Simulation summary

Within r2SCAN+rVV10 shifted to the HSE06 gap, Mg<sub>2</sub>Ba<sub>2</sub>P<sub>3</sub> (space group C2/m, #12) is found to have a n<sub>b</sub>(589 nm) of 3.18, a RI at 589 nm (17° from the c axis) of 3.27 and a refractive index n at 53° from [100] (λ = 589 nm) of 3.66.
Within r2SCAN shifted to the HSE06 gap, CuAg<sub>2</sub>NaCl<sub>6</sub> (space group P1, #1) is found to have a RI at 589 nm (28° from the c axis) of 1.03, a refractive index n at 24° from [100] (λ = 589 nm) of 1.35 and a real part of the refractive index at 589 nm with the electric field 32° off the b axis of 1.87.